Simulation summary

- FeBr2·4H2O (P21/c): r2SCAN+U+rVV10 mean on site force constant (Fe) 158 N/m, mean on site force constant (O) 573 N/m, mean on site force constant (H) 265 N/m, mean on site force constant (Br) 50 N/m
- Fe1 La2 O7 Sb1 (Imma): r2SCAN+U mean on site force constant (La) 212 N/m, mean on site force constant (Fe) 180 N/m, mean on site force constant (Sb) 539 N/m, mean on site force constant (O) 177 N/m
- phenacite-type zinc germanate: r2SCAN meta-GGA energy above hull 8 meV/atom, cohesive energy 4.34 eV/atom, density 4.78 g/cm³; vs measured: density 4.82 g/cm³ (hexagonal)
- PdRhO2 delafossite: r2SCAN meta-GGA phonon energy below which half of the resistivity at 77 K lies 12 meV